Computed values

formula  space group  method  remark  formation energy [eV per atom]
Heusler MnFe<sub>2</sub>Si  -  LDA  doubtful: it includes the strain energy of another functional's geometry  -0.42
B4 Th1 W1  Cmmm  r²SCAN  -  -0.56